DFT results

[DFT (r2SCAN)] SrRh2SiP (I4mm): real part of the dielectric constant at a wavelength of 633 nm = 1.5, Im(ε) at 633 nm = 16
[DFT (r2SCAN)] NbRh (P4/mmm): resistivity–mean free path product along the worst axis = 5.92 ×10⁻¹⁶ Ω m²